Computed values

Q: What does DFT (r2SCAN) give for interstitial O in amorphous In-Ga-Zn oxide (In:Ga:Zn = 2:1:1) (at a site where it rests at charge 0 as a peroxide ion, with O bonded to Zn at 2.09 Å, Zn at 2.13 Å, In at 2.36 Å, and O bonded to Ga at 1.95 Å, Zn at 2.08 Å, In at 2.36 Å) (remark: a learned potential made the glass; not checked against measurements, and a related check on crystals missed; one site in one model; includes a lasting rearrangement of the glass)?
A: The E(-2/0) - E_VBM is 0.54 eV.

Task: estimate the PBE0-D3(BJ)//ωB97X-D3(BJ) result for the gas-phase dissociative electron attachment e⁻ + Bi(NMe2)3 → Bi(NMe2)2⁻ + NMe2 (remark: not checked against measurements).
Answer: thermochemical onset at 0 K 0.60 eV

Task: estimate the DFT (r2SCAN) result for an O atom (neighbours Ga at 1.90 Å (which has 3 O), Ga at 1.94 Å (5 O), Ga at 1.97 Å (4 O); 1.97 Å from the defect) at an O vacancy (charge +1; the missing O was bonded to 2 Ga and 1 Zn; nearest metals Ga at 1.1 Å, Zn at 2.1 Å, Ga at 2.8 Å, Ga at 3.0 Å and Ga at 3.2 Å) in amorphous InGaZnO4 (remark: not checked against measurements; a learned potential made the glass; this form is never the stable one in HSE06).
Answer: ¹⁷O isotropic hyperfine coupling constant -56.5 MHz, principal value of A(¹⁷O) with the smallest magnitude -42.5 MHz, intermediate-magnitude ¹⁷O A-tensor principal component -43.2 MHz and oxygen-17 principal hyperfine parameter A of largest magnitude -84.0 MHz

Q: What does vdW-DF2 give for SO2 adsorbed on bare NiAl(110) (coverage 1.08 per nm², intact) (remark: the same calculation in r2SCAN+rVV10 missed its lab check)?
A: The adsorption energy E_ads (negative = exothermic) is -1.95 eV.

Q: What does LC-ωPBE-D3(BJ)/SMD//B3LYP-D4 give for Ga-P scission by HOAc (aqueous, GaP modeled as the cluster Ga(OH)₂(H₂O)-PH₂) (3 additional explicit water molecules, 1 M etchant, pathway in which the metal first binds the incoming group) (remark: this method missed its lab check; includes the metal's uptake of water; the metal may hold too few waters)?
A: The relative Gibbs energy of the pre-reactive complex (25 °C, separated reactants as zero) is -11.6 kJ/mol, the Gibbs free energy of the first transition state (Ga-O bond formation) relative to the separated reactants at 25 °C is 28.0 kJ/mol, the Gibbs free energy at 25 °C of intermediate Int1 (after the metal binds a new ligand other than water, before bond cleavage) referenced to the infinitely separated reactants is -21.2 kJ/mol, the ΔG‡(TS2, H transfer) measured from the separated reactants at 25 °C is 36.9 kJ/mol, the second-intermediate free energy referenced to the free reactants (bond not yet broken, entering group other than water bonded to the metal, 25 °C) is -10.0 kJ/mol and the ΔG_PC relative to isolated reactants (T = 25 °C) is -22.2 kJ/mol.

Task: estimate the rev-vdW-DF2 result for the reaction CH2C* → CHC* + H* on Mo(110) (remark: the saddle is mainly another motion than the bond's breaking).
Answer: d_TS(C-H), breaking bond 1.19 Å, abs(ν_imag) at the TS, rigid slab 138 cm⁻¹, total net Bader charge of the adsorbed species in the TS geometry -1.20 e and ΔE_ZPE‡ for the forward reaction -0.03 eV

Q: What does r2SCAN-D4/SMD//B3LYP-D4 give for the aqueous cleavage of the Si-N bond of Si(OH)2-NH in the ring Si(OH)2NH(SiH2NH)3 (a cluster model of silicon nitride) by water (3 further explicit waters, in pure water, associative path) (remark: this method missed its lab check)?
A: The relative Gibbs energy of the pre-reactive complex (25 °C, separated reactants as zero) is 6.3 kJ/mol, the Gibbs free energy of the first transition state (Si-O bond formation) relative to the separated reactants at 25 °C is 59.3 kJ/mol, the G(first intermediate, adduct) − G(separated reactants) at 25 °C is 55.2 kJ/mol, the ΔG(separated reactants → TS2) at 25 °C with 3 H transfers in TS2 is 69.2 kJ/mol, the relative free energy at 25 °C of the adduct formed as the second intermediate, with the sum of the isolated reactants set to zero is 36.5 kJ/mol and the G(TS3, Si-N breaking) − ΣG(isolated reactants) at 25 °C is 39.2 kJ/mol.

Q: What does LAK ΔSCF on r2SCAN geometries give for an O atom (neighbours Zn at 1.79 Å (which has 3 O), In at 2.06 Å (5 O), In at 2.06 Å (5 O); 3.19 Å from the defect) at an O vacancy (charge +2; the missing O was bonded to 2 In, 1 Ga and 1 Zn; nearest metals In at 2.1 Å, In at 2.3 Å, Ga at 2.4 Å, Zn at 2.9 Å and Ga at 3.3 Å) in amorphous In-Ga-Zn oxide (In:Ga:Zn = 3:1:2) (remark: not checked against measurements; a learned potential made the glass; includes a lasting rearrangement of the glass; without the cell's charged background, about 0.2 eV higher per unit of positive charge)?
A: The ΔE_B(O 1s) with respect to the pristine-film O average is 0.19 eV.

Task: estimate the r2SCAN ΔSCF on r2SCAN+rVV10 geometries result for a C atom (in CH3AlCl; bonded to 3 H and Al) of reacted AlMeCl2 (split into CH3AlCl (on Ru) and Cl (on Ru)) on pristine Ru(0001) (surface coverage 0.99 nm⁻²) (remark: its lab check passed, but had no case like this; other products may be lower).
Answer: binding energy E_b of the carbon 1s level with respect to the Fermi energy after calibration to one experimental line 282.95 eV

Task: estimate the DFT (r2SCAN) result for a Zn atom (bonded to 4 O at 1.88 to 2.05 Å) in a-InGaZnO (In:Ga:Zn = 1:3:2) (pristine structure from quench run 4) (remark: such values missed their lab check; a learned potential made the glass).
Answer: ⁶⁷Zn C_Q -20.9 MHz and asymmetry parameter of the nuclear quadrupole interaction 0.85

Task: estimate the r2SCAN+rVV10 result for trimethylaluminium adsorbed on a full inhibitor layer of butanethiol (bound by BuSH → C4H9* + S* + ½ H2; 2.7 per nm²), less one molecule per cell, on bare W(110) (1.48 nm² cell).
Answer: shortest Al–W distance between the molecule and the surface (Al in the molecule, W in the surface) 2.69 Å, Δz of the precursor's Al from the undisturbed layer's top heavy atom, positive above it -2.2 Å and q_Bader of the adsorbed molecule -0.04 e

Task: estimate the ωB97M-V//ωB97X-D3(BJ) result for the reactant complex of the gas-phase abstraction Ir(MeCp)(chd) + Cl → Ir(cyclo[C(CH2)CHCHCHCH])(chd) + HCl (doublet; chd: 1,3-cyclohexadiene) (remark: not checked against measurements).
Answer: relative enthalpy ΔH at 298 K (isolated reactants taken as zero) -125.6 kJ/mol

Q: What does HSE06-D3(BJ)//r2SCAN+rVV10 with a ωB97M-V cluster correction give for the reaction SnH4(g) → SnH3* + H* (dissociative adsorption) at two bonded surface atoms (bare Ge and bare Ge) on otherwise H-passivated Ge(110) surface (surface cell area 1.36 nm²) (remark: r2SCAN+rVV10 missed its lab check on barriers)?
A: The energy barrier measured from the adsorbed state is 0.45 eV, the E_TS − E(separated reactants) is -0.08 eV, the reverse reaction barrier is 2.04 eV and the max(E_j − E_i) over all states i and later states j of the reaction path is 0.45 eV.

Task: estimate the HISS result for an Ir atom occupying a Si lattice site (IrSi) in quartz (silicon dioxide) in No. 154 (total magnetic moment 1 μB for q = -2 and 2 μB for q = -3, metastable configuration at q = -2) (remark: a lower electronic state was found; the spin is unsure; an unsure charge correction; such values missed their lab check).
Answer: vertical electron photoionization energy of the defect in charge state -3 3.13 eV and photon energy of vertical emission on hole capture at charge -3, if radiative 5.85 eV

Task: estimate the DFT (r2SCAN) result for cubic ruthenium monosilicide in No. 221 (under uniaxial tension along [110], all other stress components relaxed) (remark: past the first instability in r2SCAN).
Answer: σ_true (tension, ε = 22.5%) 32.5 GPa, σ_true (tension, ε = 25%) 32.4 GPa, σ_true (tension, ε = 27.5%) 31.9 GPa and σ_true (tension, ε = 30%) 31.2 GPa

Task: estimate the HSE06 ΔSCF on r2SCAN+rVV10 geometries result for a C atom (in C2H6N; bonded to 3 H and N; one of 2 alike) of reacted SiMe2(NMe2)2 (split into C4H12NSi (on Al and N) and C2H6N (on Al)) on bare AlN(10-10) (coverage 1.08 per nm²) (remark: not checked against measurements; other products may be lower).
Answer: change in C 1s binding energy from that of C bonded to one N and 3 H in bis(dimethylamino)dimethylsilane vapour -0.85 eV